Computed values

| compound | space group | system | theory | result |
|---|---|---|---|---|
| Cu(AsF6)F | Imma | - | DFT-r2SCAN | mean binding energy of Li in the voids 3.67 eV per atom; swelling on filling with Li 6.0 %; mean voltage on filling with Li 3.67 V; energy above rivals once filled with Li 57 meV per atom; mean voltage of filling it with Li 3.67 V |
| MoPdF<sub>6</sub> | R-3 | element: Li | r2SCAN+U | avg. E<sub>bind</sub> of interstitial Li 3.64 eV per atom; average Li intercalation voltage 3.64 V; ΔV/V<sub>0</sub> on Li insertion 5.2 %; lithium uptake in atoms per formula unit 1; energy above the convex hull of competing phases when fully loaded with lithium 108 meV/atom |
| Cr<sub>5</sub>O<sub>12</sub> | Pbcn | element: Li | r2SCAN+U | avg. E<sub>bind</sub> of interstitial Li 3.26 eV per atom; average Li intercalation voltage 3.26 V; ΔV/V<sub>0</sub> on Li insertion 1.9 %; lithium uptake in atoms per formula unit 2; energy above the convex hull of competing phases when fully loaded with lithium 88 meV/atom |
| LiMnC<sub>2</sub>O<sub>6</sub> | P-1 | element: Li | r2SCAN+U | avg. E<sub>bind</sub> of interstitial Li 3.43 eV per atom; average Li intercalation voltage 3.43 V; ΔV/V<sub>0</sub> on Li insertion 16.9 %; energy above the convex hull of competing phases when fully loaded with lithium 16 meV/atom |
| MgFeF6 | C2 | element: Li | r2SCAN+U | avg. E<sub>bind</sub> of interstitial Li 6.67 eV per atom; average Li intercalation voltage 6.67 V; ΔV/V<sub>0</sub> on Li insertion 3.0 %; lithium uptake in atoms per formula unit 1; energy above the convex hull of competing phases when fully loaded with lithium 13 meV/atom |
| monoclinic iron orthoniobate | P2/c | element: Li | r2SCAN+U | avg. E<sub>bind</sub> of interstitial Li 2.06 eV per atom; average Li intercalation voltage 2.06 V; ΔV/V<sub>0</sub> on Li insertion 11.4 %; lithium uptake in atoms per formula unit 1; energy above the convex hull of competing phases when fully loaded with lithium 58 meV/atom |
| MnSrTeO<sub>6</sub> | P312 | element: Li | r2SCAN+U | mean binding energy of Li in the voids 2.54 eV per atom; mean voltage on filling with Li 2.54 V; swelling on filling with Li 9.1 %; energy above rivals once filled with Li 32 meV per atom; mean voltage of filling it with Li 2.54 V |
| CrBiO<sub>4</sub> | I4<sub>1</sub>/amd | - | DFT-r2SCAN | avg. E<sub>bind</sub> of interstitial Li 2.52 eV per atom; ΔV/V<sub>0</sub> on Li insertion 6.3 %; average Li intercalation voltage 2.52 V; lithium uptake in atoms per formula unit 1; energy above the convex hull of competing phases when fully loaded with lithium 141 meV/atom |
| MoO<sub>8</sub>P<sub>2</sub> | P1 | element: Li | r2SCAN+U | avg. E<sub>bind</sub> of interstitial Li 4.28 eV per atom; average Li intercalation voltage 4.28 V; ΔV/V<sub>0</sub> on Li insertion -0.1 %; lithium uptake in atoms per formula unit 1; energy above the convex hull of competing phases when fully loaded with lithium 29 meV/atom |
| niobium monoxide | Pm-3m | element: Li | DFT-r2SCAN | avg. E<sub>bind</sub> of interstitial Li 0.17 eV per atom; average Li intercalation voltage 0.17 V; ΔV/V<sub>0</sub> on Li insertion 5.1 %; energy above the convex hull of competing phases when fully loaded with lithium 199 meV/atom; strain ε<sub>max</sub> after filling with Li 1.7 % |
| AgMnF6 | P-1 | element: Li | r2SCAN+U | avg. E<sub>bind</sub> of interstitial Li 5.24 eV per atom; average Li intercalation voltage 5.24 V; ΔV/V<sub>0</sub> on Li insertion 16.5 %; lithium uptake in atoms per formula unit 1; energy above the convex hull of competing phases when fully loaded with lithium 23 meV/atom |
| V2F9 | P1 | element: Li | r2SCAN+U | avg. E<sub>bind</sub> of interstitial Li 5.27 eV per atom; average Li intercalation voltage 5.27 V; ΔV/V<sub>0</sub> on Li insertion 2.0 %; lithium uptake in atoms per formula unit 1; energy above the convex hull of competing phases when fully loaded with lithium -4 meV/atom |